When LaAl2Ga2 (space group P-3m1) is calculated with DFT-PBEsol, the enthalpy of formation is -0.33 eV/atom.

When ZrMoN2 (space group P-6m2) is calculated with DFT-r2SCAN, the enthalpy of formation is -1.00 eV/atom.